Calculated properties

Task: estimate the HSE result for orthorhombic Y2Zn2NiPtGe4 [C222].
Answer: volume 17.4 Å³ per atom

Q: What does GGA-PBEsol give for tetragonal MgY2ScN [P4/mmm]?
A: The volume is 20.9 Å³ per atom.

Task: estimate the optB88-vdW result for Pd3Te2 [R32].
Answer: volume 21.9 Å³ per atom

Task: estimate the GGA-PBEsol result for orthorhombic MgGa2GeN4 [Pmm2].
Answer: volume 11.6 Å³ per atom